{"formula": "Ga₃InN₃As", "sg": "Cm", "xc": "r²SCAN", "volumetric mass density [g/cc]": 6.229, "average nearest-neighbor distance [Å]": 2.035, "length of lattice vector a [Å]": 11.29, "unit-cell edge length b [Å]": 3.464, "cell parameter along the c axis [Å]": 6.103, "angle between the a and c axes of the conventional cell [deg]": 99.85}
{"formula": "YNiAl2", "sg": "Cmcm", "xc": "r²SCAN", "volumetric mass density [g/cc]": 4.720, "average nearest-neighbor distance [Å]": 2.539, "length of lattice vector a [Å]": 4.028, "unit-cell edge length b [Å]": 10.30, "cell parameter along the c axis [Å]": 6.837, "average distance from the Y site to its 13 nearest neighbors [Å]": 3.148}
{"formula": "ordered Zn₀.₂₅Hg₀.₇₅Te", "sg": "Amm2", "xc": "r²SCAN", "volumetric mass density [g/cc]": 7.258, "average nearest-neighbor distance [Å]": 2.752, "length of lattice vector a [Å]": 4.558, "unit-cell edge length b [Å]": 9.137, "cell parameter along the c axis [Å]": 12.94, "average distance from the Zn site to its 4 nearest neighbors [Å]": 2.697}
{"formula": "AlCu₃Ba₂", "sg": "Cm", "xc": "GGA-PBEsol", "volumetric mass density [g/cc]": 5.638, "average nearest-neighbor distance [Å]": 2.651, "length of lattice vector a [Å]": 11.22, "unit-cell edge length b [Å]": 4.284, "cell parameter along the c axis [Å]": 7.856, "angle between the a and c axes of the conventional cell [deg]": 129.8}
{"formula": "Sn₆Zr", "sg": "Fm3̄m", "xc": "r²SCAN", "volumetric mass density [g/cc]": 7.129, "average nearest-neighbor distance [Å]": 3.210, "length of lattice vector a [Å]": 9.080, "average distance from the Sn site to its 10 nearest neighbors [Å]": 3.210}
{"formula": "SnCdAu₂Te₄", "sg": "I4̄2m", "xc": "r²SCAN", "volumetric mass density [g/cc]": 7.082, "average nearest-neighbor distance [Å]": 2.759, "length of lattice vector a [Å]": 6.453, "cell parameter along the c axis [Å]": 12.78, "average distance from the Au site to its 4 nearest neighbors [Å]": 2.732}
{"formula": "Ag2GaBSSe3", "sg": "P1", "xc": "r²SCAN", "volumetric mass density [g/cc]": 5.583, "average nearest-neighbor distance [Å]": 2.187, "length of lattice vector a [Å]": 5.730, "unit-cell edge length b [Å]": 5.907, "cell parameter along the c axis [Å]": 6.440, "mean separation ⟨d⟩ between boron and its 4 closest neighbors [Å]": 2.044}
{"formula": "ordered Zr₀.₂₅Ti₀.₇₅N", "sg": "Pmmm", "xc": "r²SCAN", "volumetric mass density [g/cc]": 5.917, "average nearest-neighbor distance [Å]": 2.129, "length of lattice vector a [Å]": 3.064, "unit-cell edge length b [Å]": 4.343, "cell parameter along the c axis [Å]": 6.135, "average distance from the Zr site to its 6 nearest neighbors [Å]": 2.205}
{"formula": "ordered Zn₀.₅Hg₀.₅O", "sg": "C2/c", "xc": "HSE", "volumetric mass density [g/cc]": 9.216, "average nearest-neighbor distance [Å]": 2.009, "length of lattice vector a [Å]": 12.55, "unit-cell edge length b [Å]": 3.170, "cell parameter along the c axis [Å]": 5.811, "angle between the a and c axes of the conventional cell [deg]": 111.8}
{"formula": "ordered HgTe₀.₂₅S₀.₇₅", "sg": "P4̄3m", "xc": "GGA-PBEsol", "volumetric mass density [g/cc]": 7.699, "average nearest-neighbor distance [Å]": 2.599, "length of lattice vector a [Å]": 6.049, "mean separation ⟨d⟩ between tellurium and its 4 closest neighbors [Å]": 2.760, "mean separation ⟨d⟩ between sulfur and its 4 closest neighbors [Å]": 2.576}
{"formula": "LiInAs", "sg": "P-3m1", "xc": "r²SCAN", "volumetric mass density [g/cc]": 4.771, "average nearest-neighbor distance [Å]": 2.657, "length of lattice vector a [Å]": 4.208, "cell parameter along the c axis [Å]": 8.927, "average distance from the As site to its 7 nearest neighbors [Å]": 2.674}
{"formula": "Mg2YPt2", "sg": "I4/mmm", "xc": "r²SCAN", "volumetric mass density [g/cc]": 8.841, "average nearest-neighbor distance [Å]": 2.758, "length of lattice vector a [Å]": 3.990, "cell parameter along the c axis [Å]": 12.45, "avg. 1NN shell distance (Pt site) [Å]": 2.661}
{"formula": "SnAg₂SeSTe", "sg": "Cc", "xc": "r²SCAN", "volumetric mass density [g/cc]": 5.571, "average nearest-neighbor distance [Å]": 2.532, "length of lattice vector a [Å]": 12.66, "unit-cell edge length b [Å]": 7.495, "cell parameter along the c axis [Å]": 7.201, "angle between the a and c axes of the conventional cell [deg]": 90.55}
{"formula": "Al₂Ru", "sg": "Pnma", "xc": "r²SCAN", "volumetric mass density [g/cc]": 6.204, "average nearest-neighbor distance [Å]": 2.560, "length of lattice vector a [Å]": 5.043, "unit-cell edge length b [Å]": 4.133, "cell parameter along the c axis [Å]": 7.962, "closest interatomic contact involving ruthenium [Å]": 2.542, "experimental value": "Al2Ru (Fddd): density = 6.206 g/cm³ (X-ray)"}
{"formula": "CsKPdI3Cl", "sg": "Pm", "xc": "HSE", "volumetric mass density [g/cc]": 3.740, "average nearest-neighbor distance [Å]": 2.786, "length of lattice vector a [Å]": 7.811, "unit-cell edge length b [Å]": 4.750, "cell parameter along the c axis [Å]": 8.359, "angle between the a and c axes of the conventional cell [deg]": 96.15}
{"formula": "TiSrBaTe₂Se₂", "sg": "P2₁", "xc": "HSE", "volumetric mass density [g/cc]": 4.701, "average nearest-neighbor distance [Å]": 2.683, "length of lattice vector a [Å]": 7.463, "unit-cell edge length b [Å]": 7.453, "cell parameter along the c axis [Å]": 9.272, "angle between the a and c axes of the conventional cell [deg]": 110.0}
{"formula": "GaTi₂Sb₃", "sg": "P4̄m2", "xc": "r²SCAN", "volumetric mass density [g/cc]": 7.242, "average nearest-neighbor distance [Å]": 2.825, "length of lattice vector a [Å]": 3.818, "cell parameter along the c axis [Å]": 8.347, "average distance from the Ga site to its 8 nearest neighbors [Å]": 2.790}
{"formula": "ordered Mg₀.₂₅Hg₀.₇₅Te", "sg": "P4̄3m", "xc": "HSE", "volumetric mass density [g/cc]": 6.752, "average nearest-neighbor distance [Å]": 2.817, "length of lattice vector a [Å]": 6.538, "mean separation ⟨d⟩ between mercury and its 4 closest neighbors [Å]": 2.840}
{"formula": "SrLi₂I₄", "sg": "C2/m", "xc": "HSE", "volumetric mass density [g/cc]": 3.604, "average nearest-neighbor distance [Å]": 2.829, "length of lattice vector a [Å]": 15.22, "unit-cell edge length b [Å]": 4.806, "cell parameter along the c axis [Å]": 7.855, "angle between the a and c axes of the conventional cell [deg]": 102.5}
{"formula": "rock-salt ZnO", "sg": "Fm3̄m", "xc": "GGA-PBEsol", "volumetric mass density [g/cc]": 6.923, "average nearest-neighbor distance [Å]": 2.137, "length of lattice vector a [Å]": 4.274, "average distance from the Zn site to its 6 nearest neighbors [Å]": 2.137, "experimental value": "density = 6.91 g/cm³ (rock salt), a = 4.275 Å (rocksalt, high-pressure phase, X-ray diffraction)"}
{"formula": "AlRh₂W", "sg": "P4/mmm", "xc": "r²SCAN", "volumetric mass density [g/cc]": 12.46, "average nearest-neighbor distance [Å]": 2.607, "length of lattice vector a [Å]": 2.822, "cell parameter along the c axis [Å]": 6.977, "average distance from the W site to its 12 nearest neighbors [Å]": 2.768}
{"formula": "SnSi3Ge4", "sg": "P-43m", "xc": "r²SCAN", "volumetric mass density [g/cc]": 4.455, "average nearest-neighbor distance [Å]": 2.446, "length of lattice vector a [Å]": 5.687, "mean separation ⟨d⟩ between silicon and its 4 closest neighbors [Å]": 2.428, "mean separation ⟨d⟩ between tin and its 4 closest neighbors [Å]": 2.575}
{"formula": "Zn₃CuMgO₅", "sg": "Imm2", "xc": "r²SCAN", "volumetric mass density [g/cc]": 5.162, "average nearest-neighbor distance [Å]": 1.963, "length of lattice vector a [Å]": 3.199, "unit-cell edge length b [Å]": 3.202, "cell parameter along the c axis [Å]": 22.86, "average distance from the Cu site to its 4 nearest neighbors [Å]": 1.969}
{"formula": "SnSH₂", "sg": "Cm", "xc": "rVV10", "volumetric mass density [g/cc]": 2.952, "average nearest-neighbor distance [Å]": 1.695, "length of lattice vector a [Å]": 6.599, "unit-cell edge length b [Å]": 3.794, "angle between the a and c axes of the conventional cell [deg]": 108.8, "average distance from the Sn site to its 3 nearest neighbors [Å]": 2.640}